## MnVO3 [Pna2_1]
r²SCAN results
atomic volume: 11 Å³/atom

## La2Te3 [Fddd], no spin
GGA-PBE results
heat of formation: -1.6 eV per atom
observed: La2Te3 (I-43d): formation enthalpy = -187.5 kcal/mol (298 K)

## LiPO3 (lithium metaphosphate) [C2/c]
r²SCAN results
magnetization M: 0.0 μB per atom

## YCoSi [P4/nmm], no spin
r²SCAN results
incompressibility: 85 GPa

## LiBiO2 [Cc]
rev-vdW-DF2 results
ρ: 7.18 g/cc
decomposition energy (negative if stable): 113 meV per atom

## Sr3N2 (strontium nitride) [P-3m1]
r²SCAN results
magnetization M: 0.0 μB per atom

## LiFeCrVO7 [P1]
r²SCAN+U results
heat of formation: -2.0 eV per atom

## KPaCl6 [F-43m]
HSE results
calculated Eg (direct): 4.23 eV

## Ca2CrReO6 [Fm-3m]
r²SCAN results
heat of formation: -2.5 eV per atom

## Cu3ScS3 [P63/mmc]
HSE results
largest atom-resolved magnetic moment: 0.07 μB
magnetic polarization J: 0.02 T

## K3Au3Bi2 [R-3m]
DD-r²SCANH with spin-orbit coupling results
calculated VBM–CBM gap: 0.8 eV

## Mn3Fe5 [P4/mmm]
r²SCAN results
ρ: 7.38 g/cc
decomposition energy (negative if stable): 26 meV per atom
E_coh: 4.10 eV per atom
electronic DOS g(EF): 0.73 per eV per atom